Simulation summary

amorphous Ga-Zn oxide (Ga:Zn = 2:1), O atom (neighbours Zn at 1.86 Å (which has 3 O), Ga at 1.90 Å (4 O), Ga at 1.90 Å (4 O); 3.92 Å from the defect) at an O vacancy (charge +2; the missing O was bonded to 2 Ga and 1 Zn; nearest metals Ga at 2.0 Å, Ga at 2.3 Å, Zn at 2.5 Å, Ga at 3.1 Å and Ga at 3.4 Å) by HSE06 on r2SCAN geometries (remark: such values missed their lab check; a learned potential made the glass; includes a lasting rearrangement of the glass) → ¹⁷O quadrupole coupling constant (C_Q) 5.01 MHz, quadrupole asymmetry parameter η 0.37
initially bare amorphous HfO2, then modified (O replaced by 2 Br: 0.8 per nm²), recoil ejection of Hf from the surface, kick along the outward normal to the Hf atom, which has 5 Hf-O and 1 Hf-Br bonds to the surface and lies 1.65 Å below the highest atom, 1.19 nm² cell at 0 K, one trajectory after a recoil of 19.2 eV, the departing fragment being the kicked atoms with any ligands that hung on them, less any that have broken away by r2SCAN molecular dynamics (remark: a learned potential made the glass) → normal kinetic energy of the departing fragment at 109.49 fs 2.58 eV, normal kinetic energy of the departing fragment at 145.04 fs 1.47 eV, normal kinetic energy of the departing fragment at 184.38 fs 1.90 eV, normal kinetic energy of the departing fragment at 212.8 fs 2.99 eV, normal kinetic energy of the departing fragment at 244.82 fs 1.88 eV, normal kinetic energy of the departing fragment at 286.74 fs 0.71 eV
SiH3(NMe2) adsorbed on α-cristobalite SiO2(101) with 4.9 Si-H per nm², coverage 0.61 per nm², intact by rev-vdW-DF2//r2SCAN+rVV10 (remark: not checked against measurements) → electronic adsorption energy ΔE_ads, exothermic negative -0.32 eV
reaction Ru(dmpd)2* → Ru(dmpd)* + dmpd* on Ru(0001) precovered with 7.5 NH per nm², 1.59 nm² cell, dmpd: 2,4-dimethylpentadienyl by harmonic transition-state theory on optB88-vdW//rev-vdW-DF2 (remark: the same calculation in rev-vdW-DF2 missed its lab check on clean surfaces' barriers; the layer has a lower arrangement that the search missed; the saddle has no imaginary mode on a rigid slab; the saddle is mainly another motion than the bond's breaking; may be too fast, as any rise to the separated fragments isn't counted) → 200 °C forward rate constant, log10(k/s⁻¹) -6.6, 300 °C forward rate constant, log10(k/s⁻¹) -3.3, 400 °C forward rate constant, log10(k/s⁻¹) -1.0, log10 of the unblocked reaction probability per gas-surface encounter at 300 °C (no blocking by the layer) -16.8
wurtzite GaN, interstitial Fe atom (Fe_i), net spin moment: 5 μB for charge +3, 4 μB for charge +2 by DFT (r2SCAN) (remark: one charge would lose its carrier to a band; such barriers missed their lab check, and real ones can be far lower) → activation barrier for capture of an electron at charge +3, Marcus model 1.80 eV, classical hole trapping barrier from configuration-coordinate potential energy curves, defect charge +2 before capture 0.19 eV, hole capture barrier from Marcus theory (initial charge state +2) 0.19 eV
partially F-substituted Ge(100)-(2×1):Cl (one Cl per dimer atom, 4.7 Cl nm⁻² exchanged for F), in-plane supercell area: 1.28 nm2 by r2SCAN+rVV10 (remark: this method missed its lab check on level shifts) → modification-induced vacuum level shift, measured against the potential deep inside the slab 0.55 eV
hydroxylated (001) face of monoclinic-phase ZrO2 with bridge-bonded OH at an areal density of 7.5 nm⁻², band of the O-H stretch of OH bonded to two Zr (3 modes per cell) at the reacting site before the step O-H* + MoO2Cl2 → O-MoO2Cl* + HCl, slab model with a cell area of 1.1 nm² by r2SCAN+rVV10 (remark: not checked against measurements) → absolute IR intensity A per cell (E-field perpendicular to the surface) 32 km/mol
TaN [P-62m, No. 189], migration of the P interstitial, resting state: P_N + kicked-out N by DFT (r2SCAN) (remark: not checked against measurements; the small cell strains the interstitial, raising its energy; the small cell strains the saddle, raising its energy; a lower path may have been missed) → diffusion barrier along [001] without ZPE correction 4.75 eV, [001] migration barrier ΔE_mig including zero-point vibrational energy (ZPVE) 4.74 eV